Simulation summary

formula & case & theory & remark & result \\
\hline
Si3N4 on Si(001) & N atom (bonded to 1 H at 1.01 Å and 2 Si at 1.72 to 1.73 Å; bonded to the added H; 0.4 Å into the amorphous Si3N4 from the interface) at interstitial H (charge 0; spin moment 1 μB; 0.3 Å into the Si from the interface) in a stack & PBEsol ΔSCF on HSE06 geometries & atoms' shifts narrowly missed their lab check; one small model of the interface; the H stays a proton, with its electrons on the stack's own atoms & initial-state part of the N 1s shift (relative to the mean line inside the amorphous Si3N4 without the defect) -0.06 eV; final-state (screening) part of the N 1s shift (relative to the mean line inside the amorphous Si3N4 without the defect) -0.15 eV \\
bare TiN(100) surface & N atom (bonded to 2 C and Hf, and to Ti of the surface; N-C 1.47 Å, N-Hf 2.16 Å, N-surface Ti 2.29 Å) of intact adsorbed HfCp(NMe2)3, surface coverage 0.86 nm⁻² & r2SCAN ΔSCF on r2SCAN+rVV10 geometries & not checked against measurements & initial-state part of the N 1s shift (relative to N bonded to 2 C and Hf in gaseous HfCp(NMe2)3, a mean over 3 such atoms, after adding the adsorbate-free surface's work function) 1.33 eV \\
GaN/SiO₂ heterostructure formed on the polar surfaces of GaN & N atom (bonded to 1 Si at 1.77 Å and 3 Ga at 1.94 to 2.00 Å; bonded to the added Si; 1.5 Å into the GaN from the interface at the Ga face (0001) of GaN) at a Ga dangling bond (backed by three N) with Si in place of the Ga (charge +1; spin moment 1 μB; 0.8 Å into the GaN from the interface at the Ga face (0001) of GaN) in a stack & PBEsol ΔSCF on HSE06 geometries & atoms' shifts narrowly missed their lab check; one small model of the interface & initial-state part of the N 1s shift (relative to the mean line inside the GaN without the defect) 0.44 eV; final-state (screening) part of the N 1s shift (relative to the mean line inside the GaN without the defect) 0.16 eV \\
distorted cubic TaN(100) without adsorbates & N atom (bonded to 2 C and Hf) of intact adsorbed Hf(NEtMe)4, surface coverage 0.65 nm⁻² & r2SCAN ΔSCF on r2SCAN+rVV10 geometries & not checked against measurements; the thin slab distorts; the surface is metastable, as it has a lower form; the slab is probably too thin, so it may be 0.4 eV off & initial-state part of the N 1s shift (relative to N bonded to 2 C and Hf in gaseous Hf(NEtMe)4, after adding the adsorbate-free surface's work function) 1.07 eV \\
Al₀.₂₅Ga₀.₇₅N/SiO₂ heterostructure formed on the polar surfaces of Al₀.₂₅Ga₀.₇₅N & N atom (bonded to 1 Al at 1.81 Å and 3 Ga at 1.92 to 2.02 Å; 2.0 Å from the defect's centre; 1.5 Å into the Al0.25Ga0.75N from the interface at the metal face (0001) of Al0.25Ga0.75N) at a Ga dangling bond (backed by three N) (charge 0; spin moment 1 μB; 0.5 Å into the Al0.25Ga0.75N from the interface at the metal face (0001) of Al0.25Ga0.75N) in a stack & PBEsol ΔSCF on HSE06 geometries & atoms' shifts narrowly missed their lab check; one small model of the interface & initial-state part of the N 1s shift (relative to the same atom without the defect) 0.00 eV; final-state (screening) part of the N 1s shift (relative to the same atom without the defect) -0.13 eV \\
La₂O₃(0001) (hexagonal phase, clean surface) & N atom (bonded to 2 C and Hf, and to La of the surface; one of 3 alike) of intact adsorbed Hf(NMe2)4, surface coverage 0.83 nm⁻² & r2SCAN ΔSCF on r2SCAN+rVV10 geometries & not checked against measurements & initial-state part of the N 1s shift (relative to N bonded to 2 C and Hf in gaseous Hf(NMe2)4) 0.46 eV \\